Computed values

the mean of r2SCAN and BEEF-vdW gives O/Ir(111) at +2.8% strain an oxygen adsorption energy (θ = 1/4 ML) of -1.84 eV, a work function shift at 1/4 ML coverage of 0.08 eV, an O–surface stretching frequency at 1/4 ML of 430 cm⁻¹ and a ΔE for exchanging the top two layers in the presence of oxygen of 0.00 eV/atom.
PET-MAD (a learned potential) predicts that O/Ag(111) at +0.6% strain has an oxygen adsorption energy (θ = 1/4 ML) of -1.47 eV, an adsorption energy of oxygen on increasing the coverage from 1/4 to 1/2 ML of -0.245 eV, a differential adsorption energy of oxygen on going from 1/2 to 1 monolayer of 1.07 eV and an O–surface stretching frequency at 1/4 ML of 364 cm⁻¹.
BEEF-vdW (VASP) predicts that O_ads on (0001)-oriented Hf has an oxygen adsorption energy (θ = 1/4 ML) of -5.89 eV, an adsorption energy of oxygen on increasing the coverage from 1/4 to 1/2 ML of -5.76 eV, a differential adsorption energy of oxygen on going from 1/2 to 1 monolayer of -5.24 eV, a work function shift at 1/4 ML coverage of -0.13 eV and an O–surface stretching frequency at 1/4 ML of 429 cm⁻¹.
PET-MAD (a learned potential) predicts that the +5.4%-strained Ir/Pd/Cu(111) surface (one Ir layer) with adsorbed oxygen has an oxygen adsorption energy (θ = 1/4 ML) of -3.53 eV, an adsorption energy of oxygen on increasing the coverage from 1/4 to 1/2 ML of -2.64 eV, a differential adsorption energy of oxygen on going from 1/2 to 1 monolayer of -0.793 eV and an O–surface stretching frequency at 1/4 ML of 564 cm⁻¹.
PET-MAD (a learned potential) predicts that oxygen on a monolayer of Ir on Pd(111) at -3% strain has an oxygen adsorption energy (θ = 1/4 ML) of -3.50 eV, an adsorption energy of oxygen on increasing the coverage from 1/4 to 1/2 ML of -2.72 eV, a differential adsorption energy of oxygen on going from 1/2 to 1 monolayer of -0.95 eV and an O–surface stretching frequency at 1/4 ML of 553 cm⁻¹.
HSE06 (VASP, free layers: 2, k points: 12, layers: 4) predicts that O/Al(111) at -3% strain has an oxygen adsorption energy (θ = 1/4 ML) of -4.35 eV, an adsorption energy of oxygen on increasing the coverage from 1/4 to 1/2 ML of -4.40 eV, a differential adsorption energy of oxygen on going from 1/2 to 1 monolayer of -4.79 eV and a work function shift at 1/4 ML coverage of 0.01 eV.
the mean of r2SCAN and BEEF-vdW gives O/Pd(1 ML)/Ru(0001) (ε = +0.8%) an oxygen adsorption energy (θ = 1/4 ML) of -0.767 eV, an adsorption energy of oxygen on increasing the coverage from 1/4 to 1/2 ML of -0.191 eV, a differential adsorption energy of oxygen on going from 1/2 to 1 monolayer of 1.06 eV, a work function shift at 1/4 ML coverage of 0.96 eV, an O–surface stretching frequency at 1/4 ML of 450 cm⁻¹ and a ΔE for exchanging the top two layers in the presence of oxygen of -0.091 eV/atom.
PET-MAD (a learned potential) predicts that O/Cu/Cu/Ni(111) at +1.7% strain has an oxygen adsorption energy (θ = 1/4 ML) of -2.61 eV, an adsorption energy of oxygen on increasing the coverage from 1/4 to 1/2 ML of -1.13 eV, a differential adsorption energy of oxygen on going from 1/2 to 1 monolayer of 0.594 eV and an O–surface stretching frequency at 1/4 ML of 491 cm⁻¹.
the mean of r2SCAN and BEEF-vdW predicts that oxygen on a monolayer of Pt on Os(0001) at +4% strain has an oxygen adsorption energy (θ = 1/4 ML) of -0.802 eV, an adsorption energy of oxygen on increasing the coverage from 1/4 to 1/2 ML of -0.512 eV, a differential adsorption energy of oxygen on going from 1/2 to 1 monolayer of 0.544 eV, a work function shift at 1/4 ML coverage of 0.52 eV, an O–surface stretching frequency at 1/4 ML of 414 cm⁻¹ and a ΔE for exchanging the top two layers in the presence of oxygen of 0.16 eV/atom.
the mean of r2SCAN and BEEF-vdW predicts that oxygen on Nb(110) at +1.5% strain has an oxygen adsorption energy (θ = 1/4 ML) of -4.90 eV, an adsorption energy of oxygen on increasing the coverage from 1/4 to 1/2 ML of -4.64 eV, a differential adsorption energy of oxygen on going from 1/2 to 1 monolayer of -3.95 eV, a work function shift at 1/4 ML coverage of -0.10 eV, an O–surface stretching frequency at 1/4 ML of 461 cm⁻¹ and a ΔE for exchanging the top two layers in the presence of oxygen of 0.00 eV/atom.
PET-MAD (a learned potential) gives O/Pt/Pt/Ru(0001) at +4% strain an oxygen adsorption energy (θ = 1/4 ML) of -1.98 eV, an adsorption energy of oxygen on increasing the coverage from 1/4 to 1/2 ML of -1.34 eV, a differential adsorption energy of oxygen on going from 1/2 to 1 monolayer of -0.165 eV and an O–surface stretching frequency at 1/4 ML of 431 cm⁻¹.
BEEF-vdW (Quantum ESPRESSO) predicts that O_ads on (111)-oriented Rh has an oxygen adsorption energy (θ = 1/4 ML) of -1.72 eV, a work function shift at 1/4 ML coverage of 0.76 eV and an O–surface stretching frequency at 1/4 ML of 458 cm⁻¹.